DFT results

Sc5Rh2In4 (space group Pbam), r2SCAN structure, axes c < a < b by r2SCAN => mean Fermi velocity 4.37 ×10⁵ m/s
cubic NiSbS (space group P213), relaxed using the r2SCAN functional by PBEsol => mean Fermi velocity 3.44 ×10⁵ m/s
orthorhombic Sr2Pt2Cd (space group Immm), relaxed using the r2SCAN functional, a the shortest axis and c the longest by PBEsol => mean Fermi velocity 6.88 ×10⁵ m/s
SrNiIn4 (space group Cmcm), r2SCAN structure, axes a < c < b by HSE06 => mean Fermi velocity 9.41 ×10⁵ m/s
LaAuSb2 (space group P4/nmm), r2SCAN structure by r2SCAN (remark: without dispersion, so weakly bound layers or chains may lie too far apart) => mean Fermi velocity 10.7 ×10⁵ m/s
hexagonal LuCuSn (space group P63/mmc), relaxed using the r2SCAN functional by HSE06 => mean Fermi velocity 7.55 ×10⁵ m/s
tetragonal YBi2Cu2O4Se2 (space group I4/mmm), relaxed using the r2SCAN functional by PBEsol => mean Fermi velocity 3.48 ×10⁵ m/s
orthorhombic LaPdIn2 (space group Cmcm), geometry optimized at the r²SCAN level, axis convention a < c < b by LAK => mean Fermi velocity 3.97 ×10⁵ m/s
hexagonal MgCo6Ge6 (space group P6/mmm), relaxed using the r2SCAN functional by r2SCAN + spin-orbit coupling => mean Fermi velocity 5.13 ×10⁵ m/s
monoclinic Ca2Pd2In (space group C2/c), r²SCAN geometry, b < c < a setting by r2SCAN + spin-orbit coupling => mean Fermi velocity 5.73 ×10⁵ m/s
SrNiGe2 (space group Cmcm), r2SCAN structure, axes c < a < b by HSE06 => mean Fermi velocity 7.38 ×10⁵ m/s
ReBe2 (space group P63/mmc), r2SCAN structure by LAK => mean Fermi velocity 6.69 ×10⁵ m/s